Computed values

an isolated Ti adatom on Rh(100) was studied in RPBE (remark: the same calculation in r2SCAN+rVV10 missed its lab check on barriers), where its lowest hopping diffusion barrier equals 0.670 eV and its surface exchange barrier equals 1.088 eV.

wurtzite Ga₀.₆₇Sc₀.₃₃N(0001) sandwiched between short-circuited Re(0001) electrodes (thickness 8 cation planes, ordered alloy with minority-cation zigzag chains, hcp Re at the film's in-plane lattice, single-domain, layers numbered from the interface with negative bound charge (P pointing away from it)) was studied in r2SCAN+rVV10 (remark: not checked against measurements; an interface reacted), where its layer-projected DOS at the Fermi energy, cation layer 1 equals 0.066 per eV per cation, its layer-projected DOS at the Fermi energy, cation layer 2 equals 0.0060 per eV per cation, its layer-projected DOS at the Fermi energy, cation layer 3 equals 0.00076 per eV per cation, its layer-projected DOS at the Fermi energy, cation layer 4 equals 0.00018 per eV per cation, its layer-projected DOS at the Fermi energy, cation layer 5 equals 0.00043 per eV per cation and its layer-projected DOS at the Fermi energy, cation layer 6 equals 0.0030 per eV per cation.